Simulation summary

* an antiparallel bilayer of HfS2 in AbC AcB stacking, under a vertical pressure of 8 GPa, sites lettered from the bottom, anions in capitals: HSE06 on r2SCAN+rVV10 geometries (remark: not checked against measurements) avg. ESP at upper-layer atoms minus avg. ESP at lower-layer atoms -19.3 mV